Calculated properties

Formula	Symmetry	Case	Method	Mean NN distance [Å]	Average distance from the Se site to its 3 nearest neighbors [Å]
TaPtSe4	P2/m, monoclinic	keeping the TaPtS4 lattice	PBE+D3(BJ)	2.531	2.545